DFT results

At the r²SCAN level, substitutional P on the Mg site in MgAl2O4 spinel shows a number of unpaired electrons (q = +3) of 0.0, a number of unpaired electrons (q = +1) of 0.0, a number of unpaired electrons (q = 0) of 1, a number of unpaired electrons (q = -1) of 0.0 and an on-site magnetic moment of P in the 0 charge state, integrated over the PAW sphere of 0.38 Bohr magnetons.

At the r²SCAN level, Re on Zr's site in HfZrO4 (Cmmm) (remark: the spin is unsure) shows a number of unpaired electrons (q = +3) of 0.0, a number of unpaired electrons (q = +2) of 1, a number of unpaired electrons (q = +1) of 2, a number of unpaired electrons (q = 0) of 3, a number of unpaired electrons (q = -1) of 2 and a number of unpaired electrons (q = -2) of 1.

At the r²SCAN level, Fe in an interstitial position in ferroelectric LiTaO3 (remark: a lower state may be missing; the guest may have taken a host atom's site) shows a number of unpaired electrons (q = +5) of 3, a number of unpaired electrons (q = +3) of 5, a number of unpaired electrons (q = +2) of 4, a number of unpaired electrons (q = +1) of 3, an on-site magnetic moment of Fe in the +5 charge state, integrated over the PAW sphere of 2.49 Bohr magnetons and an on-site magnetic moment of Fe in the +3 charge state, integrated over the PAW sphere of 4.10 Bohr magnetons.

According to r2SCAN+rVV10, Mn in an interstitial position in wurtzite CdS (No. 186) (remark: a lower state may be missing) has a number of unpaired electrons (q = +2) of 5, a number of unpaired electrons (q = +1) of 4, an on-site magnetic moment of Mn in the +2 charge state, integrated over the PAW sphere of 4.39 Bohr magnetons and an on-site magnetic moment of Mn in the +1 charge state, integrated over the PAW sphere of 3.83 Bohr magnetons.

According to r²SCAN, Mo in an interstitial position in rhombohedral BaTiO3 (No. 160) (remark: the spin is unsure; a lower state may be missing; the guest may have taken a host atom's site) has a number of unpaired electrons (q = +6) of 0.0, a number of unpaired electrons (q = +5) of 1, a number of unpaired electrons (q = +4) of 2, a number of unpaired electrons (q = +3) of 3, an on-site magnetic moment of Mo in the +5 charge state, integrated over the PAW sphere of 0.05 Bohr magnetons and an on-site magnetic moment of Mo in the +4 charge state, integrated over the PAW sphere of 0.70 Bohr magnetons.

According to r2SCAN+rVV10, Ge on Al's site in Al4Sb3As (P-43m) (an ordered alloy) has a number of unpaired electrons (q = +1) of 0.0 and a number of unpaired electrons (q = 0) of 1.

According to r²SCAN, interstitial As in Zn4SeS3 (P-43m) (an ordered alloy) (remark: the spin is unsure; a lower state may be missing; the guest may have taken a host atom's site) has a number of unpaired electrons (q = +3) of 0.0.

At the r²SCAN level, Na on Ga's site in Ga7AlAs8 (F-43m) (an ordered alloy, on the 24g site with 4 As neighbours at a mean 2.46 Å) (remark: a lower state may be missing) shows a number of unpaired electrons (q = -1) of 1, a number of unpaired electrons (q = -2) of 0.0 and an on-site magnetic moment of Na in the -1 charge state, integrated over the PAW sphere of 0.01 Bohr magnetons.

According to r²SCAN, W in an interstitial position in zinc blende ZnS (No. 216) (remark: the spin is unsure; a lower state may be missing) has a number of unpaired electrons (q = +3) of 3, a number of unpaired electrons (q = +2) of 2, a number of unpaired electrons (q = +1) of 1, a number of unpaired electrons (q = 0) of 0.0, a number of unpaired electrons (q = -1) of 3 and an on-site magnetic moment of W in the +3 charge state, integrated over the PAW sphere of 2.25 Bohr magnetons.

According to r²SCAN, Ta in an interstitial position in ordered Ga0.25Al0.75P (No. 215) (ordered alloy) (remark: the spin is unsure; a lower state may be missing) has a number of unpaired electrons (q = +3) of 2, a number of unpaired electrons (q = +2) of 3, a number of unpaired electrons (q = +1) of 2, a number of unpaired electrons (q = 0) of 1, a number of unpaired electrons (q = -1) of 0.0 and an on-site magnetic moment of Ta in the +3 charge state, integrated over the PAW sphere of 1.04 Bohr magnetons.

At the r²SCAN level, substitutional Zn on the Al site in ordered AlSb0.125As0.875 (No. 216) (ordered alloy, 16e site, 3 As + 1 Sb neighbours at a mean 2.49 Å) shows a number of unpaired electrons (q = 0) of 1 and a number of unpaired electrons (q = -1) of 0.0.

According to r²SCAN, substitutional Ag on the Li site in ferroelectric LiNbO3 (No. 161) (remark: the spin is unsure) has a number of unpaired electrons (q = +4) of 0.0, a number of unpaired electrons (q = +3) of 1, a number of unpaired electrons (q = +1) of 1, a number of unpaired electrons (q = 0) of 0.0, an on-site magnetic moment of Ag in the +3 charge state, integrated over the PAW sphere of 0.30 Bohr magnetons and an on-site magnetic moment of Ag in the +1 charge state, integrated over the PAW sphere of 0.45 Bohr magnetons.

According to r²SCAN, Au in an interstitial position in tetragonal MgF2 (remark: the spin is unsure; a lower state may be missing) has a number of unpaired electrons (q = +1) of 0.0 and a number of unpaired electrons (q = -1) of 0.0.

At the r²SCAN level, substitutional Hf on the Al site in ordered In0.25Al0.75P (No. 215) (ordered alloy) shows a number of unpaired electrons (q = +1) of 0.0 and a number of unpaired electrons (q = 0) of 1.

According to r2SCAN+rVV10, Pb on Hf's site in 1T-HfS2 (P-3m1) has a number of unpaired electrons (q = -1) of 1, a number of unpaired electrons (q = -2) of 0.0 and an on-site magnetic moment of Pb in the -1 charge state, integrated over the PAW sphere of 0.17 Bohr magnetons.

At the r2SCAN+rVV10 level, Ta in an interstitial position in ordered AlSb0.5As0.5 (No. 115) (ordered alloy) (remark: the spin is unsure; a lower state may be missing) shows a number of unpaired electrons (q = +2) of 3, a number of unpaired electrons (q = +1) of 2, a number of unpaired electrons (q = 0) of 1, an on-site magnetic moment of Ta in the +2 charge state, integrated over the PAW sphere of 1.51 Bohr magnetons, an on-site magnetic moment of Ta in the +1 charge state, integrated over the PAW sphere of 0.97 Bohr magnetons and an on-site magnetic moment of Ta in the 0 charge state, integrated over the PAW sphere of 0.56 Bohr magnetons.

According to r²SCAN, Cl on O's site in cubic La2O3 (Ia-3) has a number of unpaired electrons (q = +1) of 0.0 and a number of unpaired electrons (q = 0) of 1.

According to r²SCAN, substitutional Sn on the Al site in ordered In0.5Al0.5P (No. 115) has a number of unpaired electrons (q = +1) of 0.0 and a number of unpaired electrons (q = 0) of 1.

According to r²SCAN, As in an interstitial position in ordered Mg0.25Zn0.75Se (No. 215) (ordered alloy) (remark: the spin is unsure; a lower state may be missing) has a number of unpaired electrons (q = +1) of 0.0, a number of unpaired electrons (q = 0) of 1, a number of unpaired electrons (q = -1) of 0.0 and an on-site magnetic moment of As in the 0 charge state, integrated over the PAW sphere of 0.30 Bohr magnetons.

According to r2SCAN+rVV10, interstitial Cr in monoclinic As2Se3 (P21/c) (remark: a lower state may be missing) has a number of unpaired electrons (q = +3) of 3, a number of unpaired electrons (q = +2) of 4, a number of unpaired electrons (q = -1) of 3, a number of unpaired electrons (q = -2) of 4, a number of unpaired electrons (q = -3) of 3 and an on-site magnetic moment of Cr in the +3 charge state, integrated over the PAW sphere of 2.91 Bohr magnetons.

At the r2SCAN+rVV10 level, substitutional Co on the Al site in ordered Ga0.5Al0.5Sb (No. 115) (ordered alloy) shows a number of unpaired electrons (q = 0) of 2, a number of unpaired electrons (q = -1) of 3, an on-site magnetic moment of Co in the 0 charge state, integrated over the PAW sphere of 1.96 Bohr magnetons and an on-site magnetic moment of Co in the -1 charge state, integrated over the PAW sphere of 2.11 Bohr magnetons.

At the r²SCAN level, Fe in an interstitial position in ordered Mg0.125Zn0.875Se (No. 216) (ordered alloy) (remark: a lower state may be missing) shows a number of unpaired electrons (q = +3) of 5, a number of unpaired electrons (q = +2) of 4, a number of unpaired electrons (q = +1) of 3, a number of unpaired electrons (q = 0) of 2, an on-site magnetic moment of Fe in the +3 charge state, integrated over the PAW sphere of 3.58 Bohr magnetons and an on-site magnetic moment of Fe in the +2 charge state, integrated over the PAW sphere of 3.32 Bohr magnetons.

According to r²SCAN, substitutional La on the Hf site in tetragonal HfO2 has a number of unpaired electrons (q = +1) of 0.0.

At the r²SCAN level, B on La's site in rhombohedral LaAlO3 (R-3c) (remark: a lower state may be missing) shows a number of unpaired electrons (q = +1) of 1 and a number of unpaired electrons (q = 0) of 0.0.